DFT results

Formula; System; Theory; Remark; Result
a-InGaZnO4 (low density, 5.24 g/cc); "O atom (bonded to 1 In, 1 Ga and 1 Zn; 2.72 Å from the defect) at an O vacancy holding one H (charge +1; as H on metal; the missing O was bonded to 1 In and 2 Zn; nearest metals Zn at 1.8 Å, In at 2.2 Å, Zn at 2.9 Å, Ga at 3.1 Å and Ga at 3.2 Å)"; r2SCAN meta-GGA; "not checked against measurements; a learned potential made the glass; without the cell's charged background, about 0.2 eV higher per unit of positive charge; with the core hole its sign may differ"; "O 1s binding energy shift without final-state effects, relative to the O average in the defect-free film 0.02 eV; initial-state ΔBE(O 1s) vs. the same atom without the defect 0.08 eV"
amorphous InZnO_x (In/Zn = 1/5); "O atom (bonded to 4 Zn; 3.14 Å from the defect) at an O vacancy (charge 0; the missing O was bonded to 1 In and 4 Zn; nearest metals Zn at 1.7 Å, Zn at 1.7 Å, In at 2.3 Å, Zn at 2.3 Å and Zn at 2.4 Å)"; r2SCAN meta-GGA; "not checked against measurements; a learned potential made the glass; it may ionize in a larger cell; with the core hole its sign may differ"; "O 1s binding energy shift without final-state effects, relative to the O average in the defect-free film -0.22 eV; initial-state ΔBE(O 1s) vs. the same atom without the defect -0.07 eV"
non-crystalline In2O3; "O atom (bonded to 4 In; 3.47 Å from the defect) at an O vacancy holding two H (charge +2; as one H on metal and a hydroxyl; the missing O was bonded to 4 In; nearest metals In at 2.0 Å, In at 2.3 Å, In at 2.4 Å, In at 3.0 Å and In at 3.7 Å)"; r2SCAN meta-GGA; "not checked against measurements; a learned potential made the glass; without the cell's charged background, about 0.2 eV higher per unit of positive charge; with the core hole its sign may differ"; "O 1s binding energy shift without final-state effects, relative to the O average in the defect-free film 0.38 eV; initial-state ΔBE(O 1s) vs. the same atom without the defect 0.37 eV"
amorphous InGaO_x (In/Ga = 1/5); "O atom (neighbours Ga at 1.84 Å (which has 4 O), Ga at 1.89 Å (4 O), In at 2.20 Å (5 O); 2.44 Å from the defect) at an O vacancy (charge +2; the missing O was bonded to 3 Ga; nearest metals Ga at 2.1 Å, Ga at 2.6 Å, Ga at 2.7 Å, Ga at 3.1 Å and Ga at 3.4 Å)"; r2SCAN meta-GGA; "not checked against measurements; a learned potential made the glass; includes a lasting rearrangement of the glass; without the cell's charged background, about 0.2 eV higher per unit of positive charge; with the core hole its sign may differ"; "O 1s binding energy shift without final-state effects, relative to the O average in the defect-free film 0.44 eV; initial-state ΔBE(O 1s) vs. the same atom without the defect 0.76 eV"
In-Ga-Zn oxide (amorphous, 1:3:6 metal atomic ratio); "O atom (bonded to 1 Ga and 2 Zn; 2.67 Å from the defect) at interstitial H (charge -1; as a hydroxyl; nearest metals Zn at 2.4 Å, Zn at 2.5 Å, Zn at 2.6 Å, Ga at 2.6 Å and Zn at 3.0 Å)"; r2SCAN meta-GGA; "not checked against measurements; a learned potential made the glass; metals trap two of the electrons, and in HSE06 such forms are almost never as stable as charge +1; includes a lasting rearrangement of the glass; without the cell's charged background, about 0.2 eV higher per unit of positive charge; with the core hole its sign may differ"; "O 1s binding energy shift without final-state effects, relative to the O average in the defect-free film -0.40 eV; initial-state ΔBE(O 1s) vs. the same atom without the defect 0.21 eV"
amorphous InZnO_x (In/Zn = 1/3); "O atom (bonded to 1 In and 3 Zn; 3.15 Å from the defect) at an O vacancy holding two H (charge 0; as two H on metals; the missing O was bonded to 1 In and 3 Zn; nearest metals Zn at 2.1 Å, Zn at 2.1 Å, Zn at 2.3 Å, In at 2.3 Å and Zn at 3.2 Å)"; r2SCAN meta-GGA; "not checked against measurements; a learned potential made the glass; with the core hole its sign may differ"; "O 1s binding energy shift without final-state effects, relative to the O average in the defect-free film 0.07 eV; initial-state ΔBE(O 1s) vs. the same atom without the defect 0.03 eV"
amorphous GaZnO_x (Ga/Zn = 1/1); "O atom (bonded to 3 Ga; 4.00 Å from the defect) at interstitial H (charge -1; as a hydroxyl; nearest metals Zn at 2.5 Å, Ga at 2.6 Å, Zn at 2.6 Å, Zn at 2.6 Å and Zn at 2.6 Å)"; r2SCAN meta-GGA; "not checked against measurements; a learned potential made the glass; it may ionize in a larger cell; metals trap two of the electrons, and in HSE06 such forms are almost never as stable as charge +1; includes a lasting rearrangement of the glass; without the cell's charged background, about 0.2 eV higher per unit of positive charge; with the core hole its sign may differ"; "O 1s binding energy shift without final-state effects, relative to the O average in the defect-free film 0.06 eV; initial-state ΔBE(O 1s) vs. the same atom without the defect -0.19 eV"
amorphous In-Ga-Zn oxide (In:Ga:Zn = 2:1:1); "O atom (neighbours Ga at 1.97 Å (which has 5 O), Zn at 1.97 Å (4 O), In at 2.06 Å (4 O), In at 2.51 Å (4 O); 2.74 Å from the defect) at an O vacancy holding one H (charge +1; as H on metal; the missing O was bonded to 3 In and 1 Zn; nearest metals Zn at 1.9 Å, In at 2.1 Å, In at 2.5 Å, In at 2.6 Å and Zn at 3.5 Å)"; r2SCAN meta-GGA; "not checked against measurements; a learned potential made the glass; without the cell's charged background, about 0.2 eV higher per unit of positive charge; with the core hole its sign may differ"; "O 1s binding energy shift without final-state effects, relative to the O average in the defect-free film 0.33 eV; initial-state ΔBE(O 1s) vs. the same atom without the defect 0.45 eV"
In-Ga-Zn oxide (amorphous, 1:3:2 metal atomic ratio); "O atom (bonded to 1 In, 1 Ga and 2 Zn; 2.92 Å from the defect) at interstitial H (charge -1; as H on metal; nearest metals Zn at 1.7 Å, In at 1.8 Å, Ga at 2.8 Å, In at 3.2 Å and Zn at 3.2 Å)"; r2SCAN meta-GGA; "not checked against measurements; a learned potential made the glass; the structure isn't a minimum in HSE06; usually not the lowest form at this charge; without the cell's charged background, about 0.2 eV higher per unit of positive charge; with the core hole its sign may differ"; "O 1s binding energy shift without final-state effects, relative to the O average in the defect-free film 0.70 eV; initial-state ΔBE(O 1s) vs. the same atom without the defect 0.11 eV"
amorphous InZnO_x (In/Zn = 1/1); "O atom (bonded to 3 In and 1 Zn; 3.49 Å from the defect) at an O vacancy holding one H (charge -1; as H on metal; the missing O was bonded to 3 In and 1 Zn; nearest metals In at 1.7 Å, In at 2.3 Å, In at 2.5 Å, In at 2.5 Å and Zn at 3.5 Å)"; r2SCAN meta-GGA; "not checked against measurements; a learned potential made the glass; it may ionize in a larger cell; metals trap two of the electrons, and in HSE06 such forms are almost never as stable as charge +1; without the cell's charged background, about 0.2 eV higher per unit of positive charge; with the core hole its sign may differ"; "O 1s binding energy shift without final-state effects, relative to the O average in the defect-free film -0.11 eV; initial-state ΔBE(O 1s) vs. the same atom without the defect -0.18 eV"
amorphous InGaO_x (In/Ga = 1/1); "O atom (bonded to 2 In and 2 Ga; 2.71 Å from the defect) at interstitial H (charge +1; as a hydroxyl; nearest metals Ga at 2.5 Å, Ga at 2.6 Å, In at 2.7 Å, In at 3.0 Å and In at 3.0 Å)"; r2SCAN meta-GGA; "not checked against measurements; a learned potential made the glass; without the cell's charged background, about 0.2 eV higher per unit of positive charge; with the core hole its sign may differ"; "O 1s binding energy shift without final-state effects, relative to the O average in the defect-free film 0.07 eV; initial-state ΔBE(O 1s) vs. the same atom without the defect 0.16 eV"
In-Ga-Zn oxide (amorphous, 2:1:2 metal atomic ratio); interstitial H (charge -1); r2SCAN meta-GGA; "not checked against measurements; a learned potential made the glass; without the cell's charged background, about 0.2 eV higher per unit of positive charge; with the core hole its sign may differ; some sites aren't minima in HSE06; some sites include a lasting rearrangement of the glass; most sites probably have a lower form"; "initial-state O 1s BE shift (avg. over O within 4 Å of the defect vs. same atoms without it, avg. of 16 sites) -0.09 eV; initial-state O 1s binding energy shift (averaged over O atoms within 4 Å of the defect, relative to the same atoms in the defect-free structure, minimum of 16 sites) -0.21 eV; ΔBE(O 1s) (initial state, with defect minus without for the same atoms, mean over O at r ≤ 4 Å from the defect, max over 16 sites) 0.06 eV"
amorphous In-Ga-Zn oxide (In:Ga:Zn = 3:2:1); "O atom (bonded to 2 In and 1 Ga; 3.96 Å from the defect) at interstitial H (charge -1; as H on metal; nearest metals In at 1.7 Å, Zn at 2.8 Å, In at 3.1 Å, Ga at 3.2 Å and Ga at 3.2 Å)"; r2SCAN meta-GGA; "not checked against measurements; a learned potential made the glass; usually not the lowest form at this charge; without the cell's charged background, about 0.2 eV higher per unit of positive charge; with the core hole its sign may differ"; "O 1s binding energy shift without final-state effects, relative to the O average in the defect-free film 0.23 eV; initial-state ΔBE(O 1s) vs. the same atom without the defect -0.11 eV"
In-Ga-Zn oxide (amorphous, 1:1:4 metal atomic ratio); "O atom (bonded to 1 Ga and 3 Zn; 3.43 Å from the defect) at an O vacancy holding one H (charge -1; as H on metal; the missing O was bonded to 4 Zn; nearest metals Zn at 1.5 Å, Zn at 1.7 Å, In at 2.1 Å, Zn at 2.7 Å and Zn at 3.3 Å)"; r2SCAN meta-GGA; "not checked against measurements; a learned potential made the glass; it may ionize in a larger cell; metals trap two of the electrons, and in HSE06 such forms are almost never as stable as charge +1; without the cell's charged background, about 0.2 eV higher per unit of positive charge; with the core hole its sign may differ"; "O 1s binding energy shift without final-state effects, relative to the O average in the defect-free film 0.40 eV; initial-state ΔBE(O 1s) vs. the same atom without the defect 0.06 eV"
amorphous In-Ga-Zn oxide (In:Ga:Zn = 1:1:2); "O atom (bonded to 2 Ga and 1 Zn; 4.00 Å from the defect) at an O vacancy (charge +2; the missing O was bonded to 2 In and 2 Zn; nearest metals Zn at 1.7 Å, In at 2.6 Å, Ga at 3.0 Å, Zn at 3.1 Å and Zn at 3.2 Å)"; r2SCAN meta-GGA; "not checked against measurements; a learned potential made the glass; includes a lasting rearrangement of the glass; without the cell's charged background, about 0.2 eV higher per unit of positive charge; with the core hole its sign may differ"; "O 1s binding energy shift without final-state effects, relative to the O average in the defect-free film 0.12 eV; initial-state ΔBE(O 1s) vs. the same atom without the defect 0.22 eV"
amorphous In-Ga oxide (In:Ga = 1:2); "O atom (bonded to 2 In and 2 Ga; to 2 In and 1 Ga without the defect; 3.99 Å from the defect) at interstitial H (charge -1; as a hydroxyl; nearest metals Ga at 2.5 Å, In at 2.6 Å, Ga at 2.7 Å, In at 2.7 Å and In at 3.5 Å)"; r2SCAN meta-GGA; "not checked against measurements; a learned potential made the glass; metals trap two of the electrons, and in HSE06 such forms are almost never as stable as charge +1; includes a lasting rearrangement of the glass; without the cell's charged background, about 0.2 eV higher per unit of positive charge; with the core hole its sign may differ"; "O 1s binding energy shift without final-state effects, relative to the O average in the defect-free film -0.28 eV; initial-state ΔBE(O 1s) vs. the same atom without the defect 0.83 eV"
amorphous In-Ga-Zn oxide (In:Ga:Zn = 3:1:2); "O atom (bonded to 4 In; 3.99 Å from the defect) at interstitial H (charge +1; as a hydroxyl; nearest metals Ga at 2.4 Å, In at 2.6 Å, In at 2.6 Å, Zn at 2.7 Å and In at 2.8 Å)"; r2SCAN meta-GGA; "not checked against measurements; a learned potential made the glass; without the cell's charged background, about 0.2 eV higher per unit of positive charge; with the core hole its sign may differ"; "O 1s binding energy shift without final-state effects, relative to the O average in the defect-free film -0.32 eV; initial-state ΔBE(O 1s) vs. the same atom without the defect 0.03 eV"
amorphous InGaO_x (In/Ga = 2/1); "O atom (bonded to 4 In; 3.37 Å from the defect) at an O vacancy holding one H (charge -1; as H on metal; the missing O was bonded to 2 In and 1 Ga; nearest metals In at 1.4 Å, In at 1.9 Å, Ga at 2.2 Å, In at 3.4 Å and In at 3.4 Å)"; r2SCAN meta-GGA; "not checked against measurements; a learned potential made the glass; metals trap two of the electrons, and in HSE06 such forms are almost never as stable as charge +1; without the cell's charged background, about 0.2 eV higher per unit of positive charge; with the core hole its sign may differ"; "O 1s binding energy shift without final-state effects, relative to the O average in the defect-free film -0.20 eV; initial-state ΔBE(O 1s) vs. the same atom without the defect 0.02 eV"